According to RPBE ΔSCF on r2SCAN+rVV10 geometries, a surface Cu atom (bonded to 8 Cu, and to Si of the adsorbate; level with the adsorbate-free surface's top heavy atom) beside reacted SiH2Cl2 (split into ClH2Si (on Cu) and Cl (on Cu)) on bare Cu(100) (coverage 0.99 per nm²) (remark: its lab check passed, but had no case like this; other products may be lower) has a Cu 2p3/2 binding energy (referenced to the Fermi level, calibrated to one measured line) of 933.07 eV and a ΔBE(Cu 2p3/2) vs. the substrate peak of 0.26 eV.
At the transition-state theory with Eckart tunneling on ωB97M-V//ωB97X-D3(BJ) level, the protonolysis reaction BBr2Cl(g) + HCl(g) → BBrCl2(g) + HBr(g) (remark: this method missed its lab check on rates) shows a decadic logarithm of the reaction rate constant in cm³ per molecule per second at 100 °C in the high-pressure limit of -25.1, a decadic logarithm of the reaction rate constant in cm³ per molecule per second at 200 °C in the high-pressure limit of -22.5, a decadic logarithm of the reaction rate constant in cm³ per molecule per second at 300 °C in the high-pressure limit of -20.8 and a decadic logarithm of the reaction rate constant in cm³ per molecule per second at 400 °C in the high-pressure limit of -19.6.